Simulation summary

Within r2SCAN-D4//ωB97X-D3(BJ), the gas-phase dissociation SnH3(OH) → SnH3 + OH (remark: not checked against measurements) is found to have a BDE at 0 K of 3.70 eV.
Within ωB97M-V//ωB97X-D3(BJ), the gas-phase dissociation AlH2(NHtBu) → AlH2 + NHtBu (remark: not checked against measurements) is found to have a BDE at 0 K of 4.44 eV.